Calculations on the gas-phase reaction RuCl2 → RuCl + Cl with a collision-limit estimate on ωB97M-V//PBE0-D3(BJ) (remark: not checked against measurements; spin-orbit coupling is treated only roughly) yield a log10 of an upper bound on the high-pressure rate constant in s⁻¹ at 200 °C of -26.0, a log10 of an upper bound on the high-pressure rate constant in s⁻¹ at 300 °C of -18.5 and a log10 of an upper bound on the high-pressure rate constant in s⁻¹ at 400 °C of -13.3. Calculations on the gas-phase dissociative ionization e⁻ + SiMe2Br2 → SiMe2Br + Br⁺ + 2 e⁻ with r²SCAN-D4//ωB97X-D3(BJ) (remark: not checked against measurements) yield a thermochemical reaction threshold ΔE(0 K) of 15.88 eV. Calculations on Ga dissolved interstitially in amorphous silicon nitride SiN:H with 20% H (charge 0 e, most stable site in each amorphous cell, cell-averaged) with PBEsol on r²SCAN geometries (remark: not checked against measurements; the glass is a bond-switching model; the guest binds to a flaw of the glass in some cells) yield an E_sol vs. bulk Ga of 1.63 eV and a solution energy (atomic Ga reference) of -1.43 eV. With rev-vdW-DF2, we obtain for the reaction HN(CH3)2* → N(CH3)2* + H* on Al-terminated RuAl(100) (remark: not checked against measurements) a ΔrE for separately adsorbed species of -0.11 eV. With r²SCAN+rVV10 with PBEsol's Born charges and ε∞, we obtain for lead-doped TiO2 anatase (1 Pb in place of titanium and 1 vacant oxygen site in 8 formula units) (most stable configuration found, fully relaxed cell, monoclinic Cm, parent anatase axes with a ≤ b, monodomain, constant strain, T = 0 K) (remark: this method missed its lab check; the anatase cell is partly reconstructed; the cell is polar, so this may be a frozen ferroelectric's response) an average total (electronic + ionic) dielectric constant of 31.5, a static dielectric constant ε0 in the a direction of 40.4, a static εr along b of 29.9 and a total (ionic + electronic) dielectric constant in the c direction of 24.3. Calculations on the electron-induced heterolytic cleavage AsOBr2 → AsBr2⁺ + O⁻ in the gas phase with ωB97M-V//ωB97X-D3(BJ) (remark: not checked against measurements) yield a thermochemical reaction threshold ΔE(0 K) of 10.20 eV. With r²SCAN+rVV10, we obtain for the reaction [CH2O]* + Hf(MeCp)2Me(OMe) → Me* + [CH2O]Hf(MeCp)2(OMe)* (Hf(MeCp)2Me(OMe) = methoxo(methyl)bis(methylcyclopentadienyl)hafnium) at a full inhibitor layer of trimethoxy(propyl)silane (bound by Si(nPr)(OMe)3 → SiC5H13O2* + CH2O* + ½ H2; 2.0 per nm²) on bare (110) face of tungsten (1.48 nm² supercell) (remark: not checked against measurements) a ΔEr for forming the adsorbed products from the non-interacting reactants of -0.14 eV. Calculations on vacancy-assisted diffusion of substitutional scandium on aluminum sites in corundum (aluminium oxide) (path: the lowest for long-range travel, charge -3) with HSE06 (remark: a rival form or path lies close; not checked against measurements) yield a lowest eigenvalue of the saddle-point elastic dipole tensor relative to the orientation-averaged ground state (positive for lattice expansion) of -0.4 eV, an intermediate principal value of the saddle-point elastic dipole tensor relative to the orientation-averaged ground state (positive = expansive) of 9.3 eV and a largest eigenvalue of ΔPij = Pij(saddle) − ⟨Pij(ground state)⟩ averaged over orientations (positive for lattice expansion) of 14.5 eV. Calculations on a freestanding 1.22 nm thick membrane with (100) surface orientation, made of PtAl (P213) (slab of 10 atomic layers ending in Al/Pt on each side, both truncated 0.92 Å above the next Al/Pt plane, 300 K, current flow along the in-plane <100> axis of higher conductance) with PBEsol on rescaled r²SCAN geometries (remark: not checked against measurements) yield a width-normalised ballistic conductance for a chemical potential shift of -0.2 eV of 4.79 G₀/nm, a width-normalised ballistic conductance for a chemical potential shift of -0.1 eV of 4.99 G₀/nm, a width-normalised ballistic conductance for a chemical potential shift of +0.1 eV of 5.44 G₀/nm and a width-normalised ballistic conductance for a chemical potential shift of +0.2 eV of 5.67 G₀/nm. With RPBE, we obtain for interstitial boron at the Σ = 5 (310)[001] symmetrical tilt grain boundary in fluorite-type CoSi2 (solute coverage of one atom per 0.89 nm²) (remark: not checked against measurements; the host has moments that may be an artifact; the fracture surfaces are metastable) an effect of solute on work of separation, per solute atom, Rice-Wang (positive = cohesion-enhancing, negative = embrittling), without solute rearrangement to other surface sites of 0.05 eV. With PBEsol, we obtain for interstitial sodium (Na_i) diffusion in cubic scandium(III) oxide (Ia-3) (path: the lowest for long-range travel, charge +1) (remark: not checked against measurements) a lowest eigenvalue of the saddle-point elastic dipole tensor relative to the orientation-averaged ground state (positive for lattice expansion) of -2.0 eV, an intermediate principal value of the saddle-point elastic dipole tensor relative to the orientation-averaged ground state (positive = expansive) of 7.0 eV and a largest eigenvalue of ΔPij = Pij(saddle) − ⟨Pij(ground state)⟩ averaged over orientations (positive for lattice expansion) of 12.4 eV. Calculations on a hafnium vacancy defect (Vac_Hf) in monoclinic hafnium dioxide (net spin moment: 1 μB for charge -3, 0 μB for charge -4) with r2SCAN (remark: one charge is never the lowest (negative U); such barriers missed their lab check, and real ones can be far lower) yield a classical activation energy for electron capture at charge -3, from the CC diagram of 0.59 eV. Calculations on the gas-phase dissociative ionization e⁻ + SnCl2(OH)2 → SnCl2(OH)⁺ + OH + 2 e⁻ with ωB97M-V//ωB97X-D3(BJ) (remark: not checked against measurements) yield a thermochemical reaction threshold ΔE(0 K) of 12.13 eV. Calculations on an O atom (bonded to C; O-C 1.14 Å; one of 2 alike) of intact adsorbed Co(CO)3(NO) on bare NiSi (010) substrate (Pnma axes, b < a, c) (areal coverage of 0.89 per square nanometer) with r²SCAN on r²SCAN+rVV10 geometries (remark: the thin slab distorts; the surface is metastable, as it has a lower form; partly dissociated, with a bond stretched by over 18%; a bond of the surface opens) yield an O Bader charge (ground state) of -1.14 e, a final-state Bader charge of O, including the core-hole charge of -0.72 e, a ΔN_Bader of the adsorbate (core-hole state minus ground state, overestimates charge transfer) of 0.80 and a spread of initial-state O 1s binding-energy shifts over like sites (maximum minus minimum) of 0.27 eV. With r²SCAN+rVV10, we obtain for OH(ads) on bare α-phase MoO3(010) (not dissociated, surface concentration 0.77E14 cm-2) a surface deformation energy of 0.02 eV, an adsorbate strain energy (distortion/interaction analysis) of 0.00 eV, an interaction energy of the deformed adsorbate and surface of -0.32 eV, a ΔEc,nl on adsorption (nonlocal dispersion term) of -0.11 eV, a change in zero-point energy upon adsorption of 0.04 eV and a highest harmonic ν̃ of the adsorbate of 3695 cm⁻¹. With binary-encounter-Bethe (BEB) theory on Hartree-Fock orbitals with an ωB97M-V threshold, we obtain for gaseous AlCl2(NSi2H6) (name: dichloro(disilylamido)aluminium) (remark: not checked against measurements) a peak electron-impact total ionization cross section (TICS) of 17.9 Å² and an E(σ_max) for electron-impact ionization of 68 eV. Calculations on Ir(EtCp)(CO)2 adsorbed on Ir(111) with r²SCAN+rVV10//rev-vdW-DF2 (remark: the same calculation in rev-vdW-DF2 missed its lab check on binding energies) yield an adsorption Gibbs free energy ΔG_ads(T, p) at T = 200 °C and p = 10 Pa, harmonic approximation of -2.74 eV, an adsorption Gibbs free energy ΔG_ads(T, p) at T = 300 °C and p = 10 Pa, harmonic approximation of -2.42 eV and an adsorption Gibbs free energy ΔG_ads(T, p) at T = 400 °C and p = 10 Pa, harmonic approximation of -2.11 eV. With PBE0-D3(BJ)//ωB97X-D3(BJ), we obtain for Ni(CO)3 + Si2H6 → Ni(SiH3)2(CO)3 (gas phase, oxidative addition) (remark: the same calculation in ωB97M-V missed its lab check on transition metals' reaction enthalpies; the bond is only partly broken in the product) a reaction enthalpy ΔHr (298 K) of -28.1 kJ/mol. Calculations on wurtzite GaN with Sc on 33.3% of the cation sites ((0001) film at +3% biaxial strain, one quasi-random Ga32Sc16N48 cell, uniform polarization reversal through the layered hexagonal structure) with r²SCAN+rVV10 (remark: not checked against measurements) yield a ferroelectric switching barrier of 174.6 meV per formula unit and an energy of the switched state referenced to the as-built state, dopants staying on the same sites of 0.8 meV per formula unit. Calculations on the etch step (*Si)GeHCl2 → *SiH + GeCl2(g) (GeCl2 leaving) on Si(111), with one H on each top Si atom (1.15 nm² cell) with HSE06-D3(BJ)//r²SCAN+rVV10 with a ωB97M-V cluster correction (remark: r2SCAN+rVV10 missed its lab check on desorption) yield a reaction energy to separated products of 0.94 eV and an E_des of the gaseous product of 0.44 eV. With RPBE//r²SCAN+rVV10, we obtain for the reaction Cl* + H* → HCl(g) (recombinative desorption) at the two atoms of one dimer (Si-Cl and Si-H) on otherwise clean pseudomorphic Si0.75Ge0.25(001)-2×1 on Si (−1.0% in-plane strain) (2.36 nm² surface cell) (remark: not checked against measurements; one random arrangement of the alloy) a reaction energy to the separated products of 2.24 eV. With HSE06 ΔSCF on r²SCAN geometries, we obtain for an O atom (neighbours Ga at 1.84 Å (which has 3 O), Ga at 1.86 Å (4 O), Zn at 1.87 Å (4 O); 2.96 Å from the defect) at an O vacancy (charge 0; the missing O was bonded to 3 Ga; nearest metals Ga at 1.5 Å, Ga at 1.6 Å, Ga at 2.2 Å, Ga at 3.4 Å and Ga at 3.7 Å) in non-crystalline Ga-Zn oxide of metal composition Ga:Zn = 5:1 (remark: not checked against measurements; a learned potential made the glass) an O 1s core-level binding energy shift relative to the O average in the defect-free film of -0.06 eV. Calculations on MoO2Cl on the Mo/Si-terminated (110) surface of tetragonal MoSi2 with detailed balance with unit sticking on optB88-vdW//rev-vdW-DF2 (remark: the same calculation in rev-vdW-DF2 missed its lab check on binding energies) yield a log10 of the desorption rate constant in s⁻¹ at 200 °C of -27.9, a log10 of the desorption rate constant in s⁻¹ at 300 °C of -19.8 and a log10 of the desorption rate constant in s⁻¹ at 400 °C of -14.2. Calculations on gaseous InMe2I (name: iododimethylindium) with B2GP-PLYP-D3(BJ)//ωB97X-D3(BJ) (remark: not checked against measurements; probably a little low, as the bonds to iodine come out too short) yield an anion vertical electron detachment energy (VEDE) of 1.77 eV. With ωB97M-V//ωB97X-D3(BJ), we obtain for the gas-phase dissociation AsCl2(NEt2)⁺ → AsCl2⁺ + NEt2 (remark: not checked against measurements; the ion is at best metastable) a ΔE of dissociation at 0 K of 2.90 eV. Calculations on a polar tetragonal (P4mm) KNbO3(001) slab between the (001) faces of two short-circuited iridium electrodes (17 cation planes thick, ending in KO, fcc Ir strained to fit the film, abrupt single-domain model, planes counted from the interface that the polarization points away from) with r²SCAN+rVV10 (remark: not checked against measurements) yield a g(EF) for cation layer 13 of 4.6e-05 per eV per cation, a g(EF) for cation layer 14 of 0.0087 per eV per cation, a g(EF) for cation layer 15 of 0.00053 per eV per cation, a g(EF) for cation layer 16 of 0.10 per eV per cation and a g(EF) for cation layer 17 of 0.050 per eV per cation. With harmonic transition-state theory on optB88-vdW//rev-vdW-DF2, we obtain for the reaction CH3CH(CH)NCHCNC(CH2)CH2* + O* → CH3CH(C)NCHCNC(CH2)CH2* + OH* on the Ni(111) surface (remark: the same calculation in rev-vdW-DF2 missed its lab check on barriers) a log10(kf/s⁻¹) at 200 °C, per site at unit coverages of 0.0, a log10(kf/s⁻¹) at 300 °C, per site at unit coverages of 2.3, a log10(kf/s⁻¹) at 400 °C, per site at unit coverages of 4.0 and a common logarithm of the rate constant of the back reaction in s⁻¹ per site, at 300 °C and unit coverages of 2.7. Calculations on gaseous CoI(CO)2 (name: dicarbonyliodocobalt) with ωB97M-V//ωB97X-D3(BJ) (remark: not checked against measurements; spin-contaminated; lacks the spin-orbit correction) yield a vertical IE of 8.62 eV. Calculations on a C atom (bonded to 1 C at 1.66 Å and 3 Si at 1.92 to 1.93 Å; bonded to the added C; 5.8 Å into the 4H-SiC from the interface at the C face (000-1) of 4H-SiC) at C on Si's site (charge 0; 6.4 Å into the 4H-SiC from the interface at the C face (000-1) of 4H-SiC) in a stack of SiO2 on 4H-SiC(0001) and (000-1) with PBEsol ΔSCF on HSE06 geometries (remark: atoms' shifts narrowly missed their lab check; one small model of the interface) yield a C 1s CLS vs. the mean BE inside defect-free 4H-SiC of 0.60 eV, a C 1s initial-state shift with respect to the average binding energy in the interior of the 4H-SiC without the defect of 0.71 eV and a C 1s final-state shift with respect to the mean line in the interior of pristine 4H-SiC of -0.11 eV. Calculations on tricarbonyl(2,3-dimethylbutadiene)ruthenium adsorbed on β-Si3N4(0001) with 6.0 F and 6.0 NH per nm² (not dissociated, surface concentration 0.67E14 cm-2) with rev-vdW-DF2//r²SCAN+rVV10 (remark: not checked against measurements) yield an E_ads (negative for stable adsorption) of -0.50 eV. With ωB97M-V/C-PCM//B3LYP-D4, we obtain for the aqueous oxidation of the Si-Si bond of SiH2(OH)-Si(SiH3)2GeH3 (a cluster model of SiGe) by peracetic acid (3 extra explicit H2O, [etchant] = 1 M, multistep oxidation pathway) (remark: this method missed its lab check) a ΔGRC relative to isolated reactants (T = 25 °C) of 26.7 kJ/mol, a relative Gibbs energy of TS1 (Si-O bond forming and H transfer, 25 °C, separated reactants taken as zero) of 100.5 kJ/mol, a G_rel of the intermediate (adduct, 25 °C, separated reactants as reference) of 76.6 kJ/mol, a ΔG(TS2) vs. separated reactants (Si–O forming, Si–Si and O–O breaking, 25 °C) of 89.8 kJ/mol and a G(product complex) − G(separated reactants) at 25 °C of -481.8 kJ/mol. With r²SCAN-D4//PBE0-D3(BJ), we obtain for the gas-phase reaction Al(N(CH3)2)2(CH3O) → AlH(N(CH3)2)2 + HCHO (remark: the same calculation in ωB97M-V missed its lab check on main-group barriers; the saddle lies below the separated products) a single-step activation enthalpy at 298 K of 198.6 kJ/mol.